First-principles data

| crystal | space group | method | result |
|---|---|---|---|
| Zr2FeCo5B2 | No. 127 | r2SCAN | net magnetic moment μ 0.71 μ_B/atom |
| Li2Al2GeTe6 | No. 5 | r2SCAN | r2SCAN electronic dielectric constant 7.25 |
| PdRuSbTe3 | No. 29 | r²SCAN+rVV10 | net magnetic moment μ 0.00 μ_B/atom |
| Si2As4Se | No. 62 | HSE06+D3 | formation energy per atom -0.02 eV atom⁻¹ |